[GLLB-SC] trigonal In2GaP3 [P3m1], +1.5% uniaxial strain along [0001]: calculated minimum direct band gap = 1.249 eV
[DFT-PBE] cubic NaAg2 [Fd-3m], at 2.5 GPa: DOS within ~0.2 eV of EF = 0.264 states/eV per atom
[DFT-PBE] TaCrCo [Amm2]: largest on-site spin moment = 0.000 μB
[DFT-PBE] hexagonal HfTiN2 [P-6m2], +2% uniaxial strain along [1-100]: mean atomic volume = 10.9 A^3/atom